First-principles data

Cu(111) (clean surface), reaction Hf(NMe2)4 → C8H23HfN4* + H* (by C-H scission; Hf(NMe2)4 = tetrakis(dimethylamido)hafnium) at a full inhibitor layer of 1,2,4-triazole (bound by triazole → C2H2N3* + ½ H2; 5.4 per nm²), less one molecule per cell,, 1.48 nm² of surface per supercell; r²SCAN+rVV10 (remark: the inhibitors move aside, over an unknown barrier); d(C–H) of the reacting pair at the TS 1.51 Å; d(H–Cu) of the reacting pair at the TS 1.74 Å; d(C–Cu) of the reacting pair at the TS 2.82 Å
bixbyite In2O3 [Ia-3], interstitial Mo; DD-RSH-CAM (remark: a lower state may be missing; less sure for a partly filled d or f shell; the host's gap may be too wide; this method missed its lab check); ε(4+/5+) − Ev 1.69 eV; Ec − ε(4+/5+) 1.99 eV; ε(3+/4+) − Ev 2.08 eV; Ec − ε(3+/4+) 1.60 eV